First-principles data

formula, symmetry, method, result
C17H12O4, #2, r2SCAN+rVV10, mean Bader basin volume (C) 9.7 Å³; mean Bader basin volume (H) 6.1 Å³; mean Bader basin volume (O) 16.2 Å³
B2 O6 Sc1 Y1, #148, r2SCAN, mean Bader basin volume (Y) 12.5 Å³; mean Bader basin volume (Sc) 8.4 Å³; mean Bader basin volume (B) 1.5 Å³; mean Bader basin volume (O) 14.2 Å³
C11H16BrClNOPt, #2, r2SCAN+rVV10, mean Bader basin volume (N) 11.5 Å³; mean Bader basin volume (H) 6.5 Å³; mean Bader basin volume (Pt) 19.9 Å³; mean Bader basin volume (C) 9.4 Å³; mean Bader basin volume (O) 13.7 Å³; mean Bader basin volume (Br) 36.6 Å³
arsenopyrite-type RuSbTe, -, r2SCAN, mean Bader basin volume (Ru) 18.0 Å³; mean Bader basin volume (Sb) 23.6 Å³; mean Bader basin volume (Te) 25.3 Å³
Cd1 Cl1 O15 Tl4 V5, #75, r2SCAN, mean Bader basin volume (Tl) 30.2 Å³; mean Bader basin volume (Cd) 15.0 Å³; mean Bader basin volume (V) 7.7 Å³; mean Bader basin volume (O) 17.0 Å³; mean Bader basin volume (Cl) 28.2 Å³
Pb3Se2S, Immm, r2SCAN+rVV10, mean Bader basin volume (Pb) 25.2 Å³; mean Bader basin volume (Se) 31.8 Å³; mean Bader basin volume (S) 28.8 Å³
C7H5BrN2S, #2, r2SCAN+rVV10, mean Bader basin volume (C) 10.8 Å³; mean Bader basin volume (H) 6.3 Å³; mean Bader basin volume (N) 13.3 Å³; mean Bader basin volume (S) 24.8 Å³; mean Bader basin volume (Br) 37.2 Å³
Ge1 La1 Rh6 Sb3, #187, r2SCAN, mean Bader basin volume (La) 20.7 Å³; mean Bader basin volume (Rh) 17.5 Å³; mean Bader basin volume (Ge) 12.6 Å³; mean Bader basin volume (Sb) 18.9 Å³
LiBaBiS3, Pnma, r2SCAN, mean Bader basin volume (Li) 3.5 Å³; mean Bader basin volume (Ba) 27.1 Å³; mean Bader basin volume (Bi) 21.7 Å³; mean Bader basin volume (S) 32.0 Å³
F5 In1 Sr1, #15, r2SCAN, mean Bader basin volume (Sr) 17.3 Å³; mean Bader basin volume (In) 11.3 Å³; mean Bader basin volume (F) 17.8 Å³
ScNi4Ga2, Fmmm, r2SCAN, mean Bader basin volume (Sc) 10.6 Å³; mean Bader basin volume (Ni) 13.1 Å³; mean Bader basin volume (Ga) 13.8 Å³
Ag1 Au1 Zr6, #200, r2SCAN, mean Bader basin volume (Zr) 18.7 Å³; mean Bader basin volume (Ag) 27.0 Å³; mean Bader basin volume (Au) 30.0 Å³
cubic perovskite SrNbO3, Pm-3m, r2SCAN, mean Bader basin volume (Sr) 16.6 Å³; mean Bader basin volume (Nb) 9.7 Å³; mean Bader basin volume (O) 13.2 Å³
C15H9F5N2O3, #2, r2SCAN+rVV10, mean Bader basin volume (C) 8.8 Å³; mean Bader basin volume (H) 5.9 Å³; mean Bader basin volume (O) 16.1 Å³; mean Bader basin volume (N) 10.2 Å³; mean Bader basin volume (F) 15.3 Å³
Br1 Se2 U1, #63, r2SCAN+rVV10, mean Bader basin volume (U) 19.1 Å³; mean Bader basin volume (Se) 28.5 Å³; mean Bader basin volume (Br) 30.5 Å³
Mn5Si3-type Zr5Si3, -, r2SCAN, mean Bader basin volume (Zr) 16.4 Å³; mean Bader basin volume (Si) 24.1 Å³
ScRh2B3, Cmcm, r2SCAN, mean Bader basin volume (Sc) 9.6 Å³; mean Bader basin volume (Rh) 15.1 Å³; mean Bader basin volume (B) 8.1 Å³
Li5 Nb1 O5, #12, r2SCAN, mean Bader basin volume (Li) 3.1 Å³; mean Bader basin volume (Nb) 8.7 Å³; mean Bader basin volume (O) 16.3 Å³
F6 K1 Li2 Tl1, #146, r2SCAN, mean Bader basin volume (K) 17.3 Å³; mean Bader basin volume (Li) 3.1 Å³; mean Bader basin volume (Tl) 15.9 Å³; mean Bader basin volume (F) 14.6 Å³
Y2PdSn, Amm2, r2SCAN, mean Bader basin volume (Y) 17.3 Å³; mean Bader basin volume (Pd) 31.7 Å³; mean Bader basin volume (Sn) 34.5 Å³
Ba1 Mn1 O8 P2, #147, r2SCAN+U, mean Bader basin volume (Ba) 24.0 Å³; mean Bader basin volume (Mn) 6.5 Å³; mean Bader basin volume (P) 2.8 Å³; mean Bader basin volume (O) 14.5 Å³
Al4 Ca3 Si2, #12, r2SCAN, mean Bader basin volume (Ca) 15.1 Å³; mean Bader basin volume (Al) 17.6 Å³; mean Bader basin volume (Si) 39.4 Å³
C13H11ClN2O7, #2, r2SCAN+rVV10, mean Bader basin volume (C) 9.9 Å³; mean Bader basin volume (H) 5.6 Å³; mean Bader basin volume (O) 16.3 Å³; mean Bader basin volume (N) 8.7 Å³; mean Bader basin volume (Cl) 5.4 Å³
Co3Al3Si4, Im-3m, r2SCAN, mean Bader basin volume (Co) 18.6 Å³; mean Bader basin volume (Al) 7.1 Å³; mean Bader basin volume (Si) 13.2 Å³
Mg7 Sc2, #162, r2SCAN, mean Bader basin volume (Sc) 21.1 Å³; mean Bader basin volume (Mg) 23.9 Å³
B1 Ba1 Ga1 Ir2, #107, r2SCAN, mean Bader basin volume (Ba) 26.6 Å³; mean Bader basin volume (Ir) 21.5 Å³; mean Bader basin volume (Ga) 20.1 Å³; mean Bader basin volume (B) 10.2 Å³
Ba1 Br8 Mn1 Pb2, #10, r2SCAN+U+rVV10, mean Bader basin volume (Ba) 28.5 Å³; mean Bader basin volume (Pb) 25.6 Å³; mean Bader basin volume (Mn) 12.6 Å³; mean Bader basin volume (Br) 39.9 Å³
Nb4 Ta4 W1, #139, r2SCAN, mean Bader basin volume (Ta) 17.8 Å³; mean Bader basin volume (Nb) 17.2 Å³; mean Bader basin volume (W) 20.0 Å³
B2 C1 I5 La4, #12, r2SCAN+rVV10, mean Bader basin volume (La) 23.7 Å³; mean Bader basin volume (B) 12.9 Å³; mean Bader basin volume (C) 16.7 Å³; mean Bader basin volume (I) 49.0 Å³
AuCu3-type YTl3, -, r2SCAN, mean Bader basin volume (Y) 18.0 Å³; mean Bader basin volume (Tl) 29.3 Å³
K2 P3, #69, r2SCAN+rVV10, mean Bader basin volume (K) 22.2 Å³; mean Bader basin volume (P) 31.8 Å³
Br8 Cd1 Cs6, #225, r2SCAN+rVV10, mean Bader basin volume (Cs) 39.9 Å³; mean Bader basin volume (Cd) 17.7 Å³; mean Bader basin volume (Br) 44.2 Å³